According to rev-vdW-DF2, the band of the bend of OH bonded to Si (one mode per cell) at the reacting site after the step Hf-O-H* + Hf(NMe2)4 → Hf-O-Hf(NMe2)3* + HNMe2 (earlier: HfCl4 binds at O-H and loses Cl as HCl, then H2O replaces the grafted group's Cl with OH, releasing HCl (three times)) on SiO$_{2}$(101) (α-cristobalite, 4.9 single silanols/nm²) (1.6 nm² cell) (remark: such values missed their lab check in r2SCAN+rVV10; the product may have lower forms) has a ν̃_harm of 1323 1/cm.
According to r2SCAN on HSE06 geometries, a F atom occupying an O lattice site adjacent to a S atom occupying an O lattice site in monoclinic hafnium oxide (space group P2$_{1}$/c, No. 14) (charge 0, spin 1/2, on the O site with 3 Hf at a mean 2.08 Å and the O site with 3 Hf at a mean 2.08 Å, about C1 symmetry, nucleus: F with 3 Hf at 2.14 to 2.30 Å, part of the defect, 2.3 Å from the atom with the most spin) (remark: this charge is never the stable one) has a local spin population from Voronoi analysis of 0.043 electrons.